Calculated properties

## fluorinated monoclinic HfO2(-111), with 18.3 F per nm², one impact of a neutral 50 eV Ar atom, incident along the normal, aimed at a point 0.1 Å from the highest Hf atom, on a line that passes 0.54 Å from F 1.8 Å above the top and 0.10 Å from Hf at the top, slab at 0 K
r2SCAN molecular dynamics results
remark: not checked against measurements; one trajectory, not a mean
number of the slab's bonds left broken between the atoms that remain, after relaxing: 7
count of newly formed bonds among the remaining slab atoms after relaxation: 6

## β-Si₃N₄(0001) carrying 6.0 nm⁻² F and 6.0 nm⁻² NH, one impact of a neutral 50 eV Ar atom, incident along the normal, on a line that passes 0.15 Å from H 0.7 Å above the top and 0.52 Å from N 0.2 Å below the top, slab at 0 K
r2SCAN molecular dynamics results
remark: not checked against measurements; one trajectory, not a mean
number of the slab's bonds left broken between the atoms that remain, after relaxing: 0.00

## (101) face of α-cristobalite SiO₂ with 4.9 OCH₃ per square nanometre, one impact of a neutral 25 eV Ar atom, incident along the normal, aimed at a point 0.1 Å from the highest Si atom, on a line that passes 1.24 Å from H 1.9 Å above the top and 1.33 Å from C 0.8 Å above the top, slab at 0 K
r2SCAN molecular dynamics results
remark: not checked against measurements; one trajectory, not a mean
number of the slab's bonds left broken between the atoms that remain, after relaxing: 0.00
count of newly formed bonds among the remaining slab atoms after relaxation: 0.00